Computed values

Task: estimate the r2SCAN result for wurtzite MgSe in P63mc.
Answer: calculated band gap 3.35 eV
In experiments on MgSe (zincblende, F-43m), the band gap is 4.0 eV.

Q: What does r2SCAN give for Al1 Bi1 O6 Sr2 in P2<sub>1</sub>/c, #14?
A: The density is 6.72 g/cm³, the energy above competing phases is 21 meV/atom and the cohesive energy is 5.14 eV/atom.

Q: What does RPBE give for a (001) slab of In3 Ir1 in Cmcm, #63?
A: The adsorption energy of H by RPBE is -0.16 eV, the adsorption energy of S by RPBE is -0.60 eV and the adsorption energy of H less that of S by RPBE is 0.44 eV.

Task: estimate the r2SCAN result for Ga20 Nb4 O40 Si1 in C2/m, #12.
Answer: shear modulus 79 GPa and Young's modulus 205 GPa

Task: estimate the PBEsol result for Pa3 Si1 in Pm-3m, #221.
Answer: bulk modulus 123 GPa

Task: estimate the PET-MAD corrected by r2SCAN, by classical dynamics result for As1 Cu1 In2 S2 in I-4m2, #119 (remark: an upper limit).
Answer: log tracer diffusion coefficient of Cu (or its upper limit) at 600 K in the perfect crystal -8.20 log₁₀ of cm²/s

Q: What does PBEsol give for face-centered cubic Ir?
A: The formation energy is 0.00 eV/atom.

Task: estimate the r2SCAN result for Mo1 N8 Sc3 Zr4 in I4/mmm, #139.
Answer: formation energy -1.87 eV/atom

Task: estimate the HSE06+D3 result for Ba1 In2 S4 Se2 Si1 in P3<sub>1</sub>, #144.
Answer: volume 25.1 Å³/atom

Q: What does r2SCAN give for ordered Hf<sub>1.5</sub>Zr<sub>1.5</sub>Ni in Amm2, #38?
A: The volume is 19.6 Å³/atom.

Task: estimate the r2SCAN+rVV10 result for Ca1 Hf3 N4 in Pm-3m, #221.
Answer: volume 11.9 Å³/atom

Q: What does r2SCAN+rVV10 give for TlCu3O2 in P-3m1?
A: The formation energy is -0.51 eV/atom.

Task: estimate the r2SCAN result for Mg1 O3 Si1 in Pbcn, #60.
Answer: bulk modulus 116 GPa
When it is measured, the bulk modulus is 112 GPa (protoenstatite, 298 K, adiabatic).

Task: estimate the r2SCAN+rVV10 result for Ba3BiO5 in C2/m.
Answer: magnetic moment 0.00 μB/atom

Task: estimate the r2SCAN result for Lu17HfZr7Al15C32 in Cm.
Answer: shear modulus 121 GPa and Young's modulus 291 GPa

Q: What does r2SCAN give for a (0001) slab of Hg2 N7 Nb8 in P-3m1, #164?
A: The surface energy is 0.65 J/m2.

Q: What does r2SCANh give for Lu1 O9 Ta3 in P2<sub>1</sub>/m, #11?
A: The calculated least direct gap is 4.93 eV, the calculated band gap with spin-orbit coupling is 4.74 eV, the density is 9.11 g/cm³ and the energy above competing phases is 4 meV/atom.

Q: What does r2SCAN give for Ba1 O6 Sr1 Zr2 in Pmc2<sub>1</sub>, #26?
A: The volume is 14.4 Å³/atom.

Q: What does r2SCAN give for a (001) slab of Al5 Ni29 P5 in Pmmm, #47 (another cut)?
A: The surface energy is 1.96 J/m2.

Q: What does r2SCAN give for Ge3 O16 Ti3 Zn4 in P1, #1?
A: The density is 5.33 g/cm³ and the cohesive energy is 5.22 eV/atom.

Task: estimate the r2SCAN result for Ge1 Hf3 Sc2 Se10 in P-1, #2.
Answer: magnetic moment 0.00 μB/atom

Q: What does r2SCAN give for a (10-12) slab of Cu4 La1 Sr1 in P6/mmm, #191?
A: The surface energy is 0.83 J/m2.

Q: What does r2SCAN give for Ac2 I3 Li1 in I4/mmm, #139?
A: The magnetic moment is 0.00 μB/atom.

Q: What does r2SCAN+rVV10 give for CsIn2Te4 in P-1?
A: The bulk modulus is 14 GPa.